DFT results

| compound | space group | system | theory | remark | result |
|---|---|---|---|---|---|
| rutile GeO2 | P42/mnm | P on Ge's site, charge +1 | r2SCAN | - | shortest P–O distance around P (×4) 1.73 angstrom; P–O bond-stretching force constant (4 nearest O neighbours) 4.2 eV/Å²; distance from P to each of its 5th through 6th closest O neighbors 1.79 angstrom; k_stretch(P–O) for the 5th–6th nearest O -0.9 eV/Å² |
| Si(100)-(2×1), with one H on each dimer atom | - | surface Si atom (bonded to H and 2 Si, and to C of the adsorbate; 0.1 Å above the adsorbate-free surface's top heavy atom; one of 2 alike) beside reacted CO (inserted into a surface Si-Si bond), coverage 0.85 per nm² | r2SCAN on r2SCAN+rVV10 geometries | other products may be lower | ground-state QTAIM charge of Si 1.27 e; final-state Bader charge of Si, including the core-hole charge -0.10 e |
| orthorhombic NaPd₃Si₂ | Imm2 | DFT-r2SCAN optimised structure, c_0 < a_0 < b_0 | LAK + Boltzmann transport with a constant mean free path | the same calculation in r2SCAN missed its lab check | low-field Hall coefficient R_0 for H ∥ a at T = 295 K 2.89 ×10⁻¹⁰ m³/C; ordinary low-field Hall coefficient R_H for B ∥ b at 295 K (negative for electrons) -13.0 ×10⁻¹⁰ m³/C; ordinary Hall resistivity per unit field ρ_H/B at 295 K for weak B along c (negative for electron-like conduction) -7.15 ×10⁻¹⁰ m³/C; ordinary Hall effect (OHE) coefficient averaged over orientations at 295 K (weak field, negative for electrons) -5.74 ×10⁻¹⁰ m³/C |
| the reaction SiH4* + Cl* → SiH3* + HCl* on Si-terminated C54-TiSi2(111) | - | - | harmonic transition-state theory on RPBE//rev-vdW-DF2 | - | log₁₀(k_−1/s⁻¹), reverse step, per site with θ = 1 for each reacting adsorbate, T = 300 °C 6.7 |
| AlN(0001) slab with a mixed top termination of 75% Al–NH₂ and 25% Al–NH₃ | - | C atom (bonded to 3 H and Al; one of 3 alike) of intact adsorbed AlMe3, adsorbed at an areal density of 1.00/nm² | PBEsol ΔSCF on r2SCAN+rVV10 geometries | its lab check passed, but had no case like this; the slab has an unscreened polarization field; the slab's own field lowers the top's lines by roughly 0.55 eV against the substrate's | C 1s BE (vs. E_vac of the adsorbate-free surface, one-point calibration to experiment) 287.12 eV |
| antipolar orthorhombic (Pbca) Hf0.5Zr0.5O2 with Yb on 12.5% of the cation sites and compensating vacancies on 3.12% of the O sites | - | stress-free, one quasi-random Hf14Zr14Yb4O62 cell | PBEsol | not checked against measurements | smallest of the three pseudocubic lattice parameters 5.047 angstrom; median of the three pseudocubic lattice parameters 5.109 angstrom; largest pseudocubic lattice parameter 5.242 angstrom |
| SO₂Cl₂ on α-cristobalite SiO₂(101) with 4.9 single silanols per nm² | - | undissociated, 0.61 molecules/nm² | ωB97M-V//r2SCAN+rVV10 | the same calculation in r2SCAN+rVV10 missed its lab check | adsorption energy (negative if bound) -0.52 eV |
| 4H-SiC | P6₃mc | substitutional Li impurity at the C site, at the 2a Wyckoff position with 4 Si nearest neighbours, average distance 1.89 Å | HSE06 | - | nearest-neighbour Li–C distance, charge state +3 1.93 angstrom; off-center displacement of Li (charge state +3) 1.70 angstrom; nearest-neighbour Li–C distance, charge state +2 1.92 angstrom; off-center displacement of Li (charge state +2) 1.73 angstrom; nearest-neighbour Li–C distance, charge state +1 1.89 angstrom; off-center displacement of Li (charge state +1) 1.77 angstrom |
| the gas-phase dissociative electron attachment e⁻ + tBuSH → CH3C(CH2)(CH3)SH⁻ (as loosely held pieces) + H | - | parent molecule: tert-butanethiol | PBE0-D3(BJ)//ωB97X-D3(BJ) | not checked against measurements | thermochemical threshold E_th(0 K) 2.03 eV |
| the reaction HI* → H* + I* on Al-terminated Al3Ti(110) | - | - | optB88-vdW//rev-vdW-DF2 | the same calculation in rev-vdW-DF2 missed its lab check; the saddle has no imaginary mode on a rigid slab; the top lies below the separated reactants or products | E_a from the adsorbed reactant -0.01 eV; transition-state level on the energy profile, with the gas-phase reactant as zero -0.35 eV |
| cubic TaC | Fm3̄m | Cl interstitial, most stable site, Cl takes a site of C and pushes that atom out, Cl next to 6 C and 6 Ta, host C displaced off the lattice sites, Cl taken from HCl with release of H2 | r2SCAN | not checked against measurements; the small cell strains the interstitial, raising its energy | dissolution energy neglecting zero-point vibrations 9.08 eV; heat of solution with zero-point correction 9.09 eV |
| low-density non-crystalline InGaZnO₄ (mass density 4.75 g/cm³) | - | In atom (neighbours O at 2.02, 2.12 and 2.14 Å; H at 1.75 Å; nearest metal Zn at 2.97 Å; 1.75 Å from the defect) at an O vacancy holding one H (charge +1; as H on metal; the missing O was bonded to 2 In and 1 Zn; nearest metals In at 2.1 Å, Zn at 2.5 Å, In at 2.6 Å, Zn at 2.9 Å and Zn at 3.7 Å) | LAK ΔSCF on r2SCAN geometries | not checked against measurements; a learned potential made the glass; without the cell's charged background, about 0.2 eV higher per unit of positive charge | In 3d binding energy relative to the average for indium in the defect-free film 0.51 eV |
| the reaction CO2* → CO* + O* on Pt(111) | - | - | r2SCAN+rVV10//rev-vdW-DF2 | not checked against measurements | ΔE_rxn (species adsorbed separately) -0.17 eV |
| Mn-doped (101̄2)[12̄10] symmetric tilt grain boundary in hcp Ru | - | substitutional solute on the Ru site, 1.46 atoms nm⁻² | PBEsol + Landauer transport | the same calculation in r2SCAN missed its lab check on pure metals' clean boundaries; what a magnetic solute adds depends strongly on the functional; the functionals differ on the solute's moment; may not be converged | change in specific resistance relative to the clean grain boundary -0.013 fΩ m²; specific resistance 0.532 fΩ m²; mean reflection coefficient for electrons 48.0 %; G/A (Landauer) 0.9022 ×10¹⁵ S/m² |
| GaAs(110) surface with every top-layer Ga capped by one OH and every top-layer As capped by one H | - | reaction O-H* + MoO2Cl2 → O-MoO2Cl* + HCl (first ligand exchange), lateral cell area of 1.35 nm² | r2SCAN+rVV10 | - | net charge of the reacting H atom from Bader analysis of the transition state 0.50 e; net charge of the reacting Mo atom from Bader analysis of the transition state 2.59 e; net charge of the reacting Cl atom from Bader analysis of the transition state -0.60 e |
| Ta((CH3)3CN)(N(CH3)2) adsorbed on Si-terminated TaSi2(10-12) | - | - | optB88-vdW//rev-vdW-DF2 | the same calculation in rev-vdW-DF2 missed its lab check | ΔE_f [Ta(s), CH₄(g), NH₃(g), H₂(g) reference] 1.82 eV |